Computed values

Formula & Symmetry & Theory & Result \\
\hline
Al4Ni5Zn & P4/mmm & r2SCAN & second-order elastic constant C11 218 GPa; second-order elastic constant C12 155 GPa; second-order elastic constant C13 155 GPa; second-order elastic constant C33 212 GPa; second-order elastic constant C44 132 GPa; second-order elastic constant C66 132 GPa \\
Ag2HfNa2Se4 & C2/m & HSE06 & calculated smallest direct gap 1.12 eV; calculated E_gap with SO coupling 1.10 eV; calculated E_g^dir (with SOC) 1.10 eV \\
CrFe2V & Cmm2 & r2SCAN + spin-orbit coupling & m_orb(V) for M ∥ a -0.008 Bohr magnetons; m_orb(Cr) for M ∥ a -0.005 Bohr magnetons; V orbital moment for magnetization along the b axis -0.011 Bohr magnetons; Cr orbital moment for magnetization along the b axis -0.003 Bohr magnetons \\
Ag2Br4CsRb & P4/mmm & r2SCAN+rVV10 shifted to the HSE06 gap & long-wavelength limit of the optical refractive index n_∞ 1.89; electronic contribution to the dielectric constant 3.58; n(589 nm) 1.97; static electronic birefringence 0.149; birefringence at 589 nm 0.185; direct optical absorption onset E_onset at 1 μm⁻¹ 3.27 eV \\
AsOScSr & Pmc21 & r2SCAN & 3d orbital population per Sc atom (occupied states) 1.5; scandium 3d band centre (filled states only, valence band top at zero) -2.73 eV; 4s orbital population per As atom (occupied states) 1.7; arsenic 4s band centre (filled states only, valence band top at zero) -9.38 eV; 4p orbital population per As atom (occupied states) 4.6; arsenic 4p band centre (filled states only, valence band top at zero) -1.20 eV \\
La2InTe & Pmmm & r2SCAN+rVV10 & mean La Bader volume 26.1 Å³; mean In Bader volume 42.6 Å³; mean Te Bader volume 42.7 Å³ \\
Tl2CuRhF6 & Fm-3m & r2SCAN & mean Tl Bader volume 24.5 Å³; mean Cu Bader volume 10.1 Å³; mean Rh Bader volume 12.4 Å³; mean F Bader volume 12.2 Å³ \\
Er3Ni7B2 & P63/mmc & r2SCAN & reflectance at a wavelength of 450 nm 54 %; reflectance at a wavelength of 550 nm 55 %; reflectance at a wavelength of 633 nm 60 %; reflectance at a wavelength of 650 nm 60 % \\
BaCsI8Mn2 & P-3 & r2SCAN+U+rVV10 & mean atomic volume 45.5 A^3/atom \\
C16H11N2OP & P-1 & r2SCAN+rVV10 & formation energy per atom -0.04 eV atom⁻¹ \\
Cl6K2TlV & P-1 & r2SCAN+U+rVV10 & hole mass along an axis tilted 19° from [1−1−1] 3.0 m₀; hole mass along an axis tilted 15° from [11−1] 7.1 m₀; hole mass along an axis tilted 6° from [1−11] 13 m₀ \\
N6Si2Sr5 & C2/m & r2SCAN & rate of change of the band gap with pressure 62.6 meV/GPa; calculated ∂E_g/∂(ln V) -5.25 eV; B 83.9 GPa \\